Calculated properties

activated complex through which MoF6 and GeH4 exchange ligands in the gas phase to form MoHF5 and GeH3F, reaction path with spin multiplicity 1 | ωB97X-D3(BJ) | forming Ge–F bond length: 2.09 Å | forming-bond Ge-F Mayer BO: 0.30